a bilayer of PtSSe (Se-Pt-S from the bottom) on GaS midway between AbbA BcA and AbbA CaB stacking, sites lettered from the bottom, anions in capitals, strained to a common lattice by r2SCAN+rVV10 (remark: not checked against measurements) -> energy relative to AbbA BcA stacking 11.48 meV per unit cell, interlayer spacing between the facing atomic planes 3.318 Å, electrostatic potential step (vacuum above minus below) -819.4 mV
parallel bilayer of MgCl2 on GaS midway between AbbA BcA and AbbA CaB stacking, registry given bottom first, anions in caps, strained to a shared lattice constant a by HSE06-D3(BJ) on r2SCAN+rVV10 geometries (remark: not checked against measurements; sensitive to the layer spacing, which this method didn't relax) -> energy relative to AbbA BcA stacking 12.75 meV per unit cell